## h-boron nitride, point defect B_N, at the measured lattice, charge +1, spin 1/2, about C1 symmetry, nucleus: B with 3 N at 1.44 to 1.47 Å, 4.14 Å from the atom with the most spin
HSE results
remark: the state is in doubt
¹¹B nuclear quadrupole coupling eQV_zz/h: 3.62 MHz
asymmetry parameter η: 0.13
spin-up minus spin-down electron count in the atom's Voronoi cell: 0.010 electrons
spin-up minus spin-down s occupation in the atom's PAW sphere: 0.002 electrons
atomic p spin population ρp (PAW sphere): 0.007 electrons